According to r²SCAN+rVV10, the reaction Zr(NMe2)4* → Zr vacancy + Zr(NMe2)4(g) at a top Zr atom (originally bonded to already come out onto the surface, 6.4 Å from its site, and has 6 F) on fluorinated m-ZrO2(-111), F areal density 18.0 × 10¹⁴ cm⁻² (in a rebuilt form of the surface, 1.33 nm² cell) (remark: not checked against measurements; a state may be metastable; includes a rearrangement of the surface; the surface has many rebuilt forms, and lower ones may exist; the surface is metastable, as it has a lower form) has an etch product desorption energy of 3.49 eV.

At the r²SCAN+rVV10 level, the reaction Al(HCOO)* + 2 F* → Al vacancy + AlF2(HCOO)(g) at a top Al atom (originally bonded to 5 F) on surface site with coordination number 5 on α-AlF3(01-12) (1.92 nm² cell) (remark: not checked against measurements) shows an etch product desorption energy of 6.46 eV.